{"compound": "V_O–F complex near the a-HfO2/a-InGa3Zn2O8 interface", "system": "5.8 angstroms inside the HfO2 (amorphous) from interface 1", "method": "HISS", "remark": "one site in one model; shallow levels aren't counted", "stable charge state across the a-InGa3Zn2O8 band gap [e]": 1}